Task: estimate the DFT (r2SCAN) result for Ag5Ti2 in I4/mmm, no. 139.
Answer: formation energy -0.03 eV/atom

Q: What does DFT (r2SCAN) give for Zr6CoGa2 in P-62m?
A: The formation energy is -0.41 eV/atom.

Q: What does DFT (r2SCAN) give for Sn2Ga2Sr3 in Immm, no. 71?
A: The formation energy is -0.72 eV/atom.

Q: What does DFT (r2SCAN) give for BaIrIn3 in Pnma?
A: The formation energy is -0.47 eV/atom.

Q: What does DFT (r2SCAN) give for PtCuAuZn in Pmmm?
A: The formation energy is -0.32 eV/atom.

Task: estimate the DFT (r2SCAN) result for Al2Au3Sc in P63/mmc, no. 194.
Answer: formation energy -0.62 eV/atom

Q: What does DFT (r2SCAN) give for TiCrLi2Se4 in P2/m, no. 10?
A: The formation energy is -1.24 eV/atom.

Task: estimate the DFT (r2SCAN) result for Pd5Sr2As2 in P4/mmm, no. 123.
Answer: formation energy -0.71 eV/atom

Q: What does DFT (r2SCAN) give for Sr2PtAg in Amm2?
A: The formation energy is -0.60 eV/atom.

Q: What does DFT (r2SCAN) give for Co2ZnGa in P4/mmm?
A: The formation energy is -0.06 eV/atom.

Task: estimate the DFT (r2SCAN) result for Ca2Pt2Au in Immm.
Answer: formation energy -0.95 eV/atom

Task: estimate the r²SCAN+U+rVV10 result for CoCu2Br4 in I-42m, no. 121.
Answer: formation energy -0.46 eV/atom

Task: estimate the r²SCAN+rVV10 result for PuScBa2S6 in P21/c, no. 14.
Answer: formation energy -2.08 eV/atom

Q: What does DFT (r2SCAN) give for NiYSiN in P4/nmm, no. 129?
A: The formation energy is -1.25 eV/atom.

Task: estimate the r²SCAN+rVV10 result for MnSr2BaS4 in Cmcm, no. 63.
Answer: formation energy -2.12 eV/atom

Q: What does DFT (r2SCAN) give for Cu9PdRh2 in P4/mmm, no. 123?
A: The formation energy is 0.00 eV/atom.

Task: estimate the r²SCAN+rVV10 result for Pu2CeRb2S6 in C2/m, no. 12.
Answer: formation energy -1.98 eV/atom

Q: What does DFT (r2SCAN) give for RhLaAs2 in R-3m, no. 166?
A: The formation energy is -1.11 eV/atom.

Q: What does DFT (r2SCAN) give for Sn2InAu3 in I4/mmm, no. 139?
A: The formation energy is -0.13 eV/atom.

Q: What does r²SCAN+rVV10 give for (H3O)Cl·5H2O in Pbcm, no. 57?
A: The formation energy is -1.05 eV/atom.

Task: estimate the r²SCAN+rVV10 result for Bi4SnIn15 in P4/mmm, no. 123.
Answer: formation energy 0.04 eV/atom

Q: What does DFT (r2SCAN) give for Al3CoSc3Si2 in P-62m, no. 189?
A: The formation energy is -0.74 eV/atom.

Task: estimate the DFT (r2SCAN) result for Sr4Pd2Ga3 in C2/m.
Answer: formation energy -0.53 eV/atom

Task: estimate the r²SCAN+rVV10 result for MnBa2S4 in Pnma, no. 62.
Answer: formation energy -1.72 eV/atom